Simulation summary

When Co2FeO4 (Imma) is calculated with r²SCAN+U, the largest atomic magnetic moment is 3.98 μB, the saturation magnetization is 0.33 T and the energy gain of the FM state over the most stable alternative spin configuration is -79 meV per magnetic atom. As measured, Co2FeO4 (spinel, Fd-3m) has a saturation moment per atom of 0.143 μB.